Computed values

We ran r²SCAN on tetragonal O₃SZn₄(1 0 0) surface in I-42m (11.9 Å film) and found that its ionisation energy is 4.83 eV.
When alpha-quartz germania(10-11) surface in P3₁21 (6.9 Å film) is calculated with AM05, the ionisation energy is 7.50 eV.